Simulation summary

compound, space group, case, experiment, method, remark, result
PrAlH6(11-20) surface, "R-3m, rhombohedral", 12.6 Å thick film, -, HSE06, -, calculated energy gap 3.15 eV
InGa5P3As3, "Pmm2, orthorhombic", -, -, sX-LDA, -, calculated largest energy gap near the Fermi level 1.332 eV; calculated HOMO-LUMO energy gap ΔEHL 1.332 eV
3R-CuAlO2(11-20) surface, -, 10.0 Å thick film, -, PBEsol, -, valence band maximum below the vacuum level 4.67 eV
Ga2Al2PAs3, "Pmm2, orthorhombic", -, -, HSE06, -, calculated largest energy gap near the Fermi level 1.956 eV; calculated HOMO-LUMO energy gap ΔEHL 1.956 eV
PbO2, Pnnm, "(100) surface, 12.5 Å film", -, HSE06, -, CBM depth below vacuum 7.66 eV
KLi2F3, "I4/mmm, tetragonal", "point defect Vac_F⁰ (4-fold site), 54 atoms/cell", -, LC-ωPBE, -, calculated largest energy gap near the Fermi level 7.248 eV; calculated HOMO-LUMO energy gap ΔEHL 7.093 eV; total magnetic moment per cell 1 Bohr magnetons; largest local magnetic moment (spin contribution) 0.019 Bohr magnetons
LiNbO3-type ZnSnO3, -, "point defect Ge_O, site fraction 1/24", undoped ZnSnO3 (R3c): band gap = 3.4 eV, r2SCAN+D3(BJ), -, calculated largest energy gap near the Fermi level 1.150 eV; calculated HOMO-LUMO energy gap ΔEHL 0.507 eV
SnSi3, Imm2, "(010) surface, 19.8 Å film, hydrogen-capped", -, PBEsol, -, CBM depth below vacuum 4.06 eV
IrF3(10-10) surface, "R-3c, rhombohedral", 5.7 Å thick film, -, HSE06, -, CBM depth below vacuum 5.38 eV
MoRh2Al, P4/mmm, -, -, PBEsol, without LO-TO splitting, top zone-centre optical mode 347 1/cm
MgY2F8(001) surface, "C2/m, monoclinic", 12.9 Å thick film, -, mBEEF, -, CBM depth below vacuum 1.41 eV
BaAg2SiSTe3, "Cm, monoclinic", -, -, r2SCAN0, -, calculated largest energy gap near the Fermi level 2.323 eV; calculated HOMO-LUMO energy gap ΔEHL 2.323 eV
Fr2NaLi3P2, "Pm, monoclinic", -, -, PET-MAD-S 1.6 (machine-learned potential), -, G_Hill 10.52 GPa; VRH Young's modulus 27.05 GPa; highest Gamma-point phonon wavenumber of the calculated cell 421.0 1/cm; alloy formation enthalpy from the Pmmn parent compounds FrNa2P and FrLi2P 26.45 meV/atom; Poisson's ratio (Voigt–Reuss–Hill average) 0.286; longitudinal sound velocity vl (polycrystalline) 2.888 km/s
Mg2ZnO3, P42/mmc, "Al substituting for Zn, 1 in 8", -, OFR2, -, calculated largest energy gap near the Fermi level 1.946 eV; calculated HOMO-LUMO energy gap ΔEHL 0.000 eV
PtNi2Cu5(100) surface, "I4/mmm, tetragonal", 3.6 Å thick film, -, r2SCAN, -, magnetic moment per atom 0.20 Bohr magnetons per atom
Cd2Mg3HgZn2S8, "C2, monoclinic", -, -, PET-OMAD-S (machine-learned potential), -, volume 22.5 Å³/atom